r²SCAN-D4/SMD//B3LYP-D4 predicts that the aqueous-phase reaction of OH⁻ with Si(SiH₃)F₂-SiH₃ (Si cluster model) that breaks the Si-Si bond (1 further explicit water, etchant at 1 mol/L, associative path) (remark: this method missed its lab check; no saddle was found, so a constrained structure stands in for it; in ωB97M-V/SMD it lies below a neighboring minimum, so is no barrier from that side; with so few waters the separated reactants lie too high, so the etchant seems too reactive) has a free energy of TS1 (Si–O formation with H transfer) relative to the isolated reactants at 25 °C of 25.2 kJ/mol.
ωB97M-V/SMD//B3LYP-D4 gives HF₂⁻ attack with Si–N bond breaking at the SiF₂-NH site of a SiF₂NH(SiH₂NH) ring cluster representing silicon nitride in aqueous medium (3 further explicit waters, etchant at 1 mol/L, associative path) (remark: this method missed its lab check; in ωB97M-V/SMD it lies below a neighboring minimum, so is no barrier from that side) a Gibbs free energy of the first transition state (Si-F bond formation) relative to the separated reactants at 25 °C of 25.7 kJ/mol.
r²SCAN-D4/SMD//B3LYP-D4 gives the aqueous cleavage of the Ge-O bond of GeF3-OSi(OH)3 (a cluster model of a silicate of Ge) by HF with H3O⁺ (3 further explicit waters, etchant at 1 mol/L, its parts already together, associative path) (remark: this method missed its lab check; no saddle was found, so a constrained structure stands in for it) a free energy of TS1 (Ge–F formation with H transfer) relative to the isolated reactants at 25 °C of 28.2 kJ/mol.
r²SCAN-D4/SMD//B3LYP-D4 predicts that the aqueous cleavage of the Si-O bond of Si(OH)3-OAl(OH)3⁻ (a cluster model of a silicate of Al) by HF with H3O⁺ (3 further explicit waters, etchant at 1 mol/L, its parts already together, associative path) (remark: this method missed its lab check; includes the metal's uptake of water; the metal may hold too few waters; forms with a further bridge, which can be much lower, were left out) has a Gibbs free energy of the first transition state (Si-F bond formation) relative to the separated reactants at 25 °C of -4.9 kJ/mol, a relative free energy ΔG of the adduct IM1 at 25 °C (separated reactants taken as zero) of -12.2 kJ/mol and a Gibbs free energy of TS2 (2 H transfers) relative to the separated reactants at 25 °C of -15.2 kJ/mol.
ωB97M-V/SMD//B3LYP-D4 gives the aqueous cleavage of the Ge-N bond of GeF3-NHGe(OH)3 (a cluster model of the oxidised surface of a nitride of Ge) by water (3 further explicit waters, in pure water, associative path) (remark: this method missed its lab check; no saddle was found, so a constrained structure stands in for it) a Gibbs free energy of the first transition state (Ge-O bond formation) relative to the separated reactants at 25 °C of 16.5 kJ/mol.
ωB97M-V/SMD//B3LYP-D4 predicts that the aqueous cleavage of the Al-O bond of Al(OH)F(H2O)-OAl(OH)2(H2O) (a cluster model of Al2O3) by HF with H3O⁺ (3 further explicit waters, etchant at 1 mol/L, its parts already together, a path on which the metal first binds the new group) (remark: this method missed its lab check; includes the metal's uptake of water; the metal may hold too few waters; forms with a further bridge, which can be much lower, were left out) has a Gibbs free energy of the first transition state (Al-F bond formation) relative to the separated reactants at 25 °C of -61.1 kJ/mol, a G(intermediate) − G(separated reactants) at 25 °C (bond intact, new non-aqua ligand on the metal) of -108.9 kJ/mol, a G(TS2) − G(separated reactants) for the Al–O bond-breaking step at 25 °C of -71.6 kJ/mol and a ΔG of the product complex vs. separated reactants (25 °C) of -94.0 kJ/mol.
ωB97M-V/C-PCM//B3LYP-D4 predicts that the Si-Si bond oxidation of SiH(OSiH₃)(SiH₃)-SiH₃ (cluster model of silicon's native oxide) by H₂O₂ with NH₃ in aqueous solution (3 further explicit waters, etchant at 1 mol/L, its parts already together, multistep oxidation) (remark: this method missed its lab check; in ωB97M-V/SMD it lies below a neighboring minimum, so is no barrier from that side) has a free energy of TS1 (Si–O formation with H transfer) relative to the isolated reactants at 25 °C of 34.5 kJ/mol.
PBE0-D3(BJ)/SMD//B3LYP-D4 gives the aqueous cleavage of the Si-O bond of SiF3-OSiH3 (a cluster model of SiO2) by water (helped by acetic acid) (3 further explicit waters, etchant at 1 mol/L, associative path) (remark: this method missed its lab check; no saddle was found, so a constrained structure stands in for it) a Gibbs free energy of the first transition state (Si-O bond formation) relative to the separated reactants at 25 °C of 29.4 kJ/mol.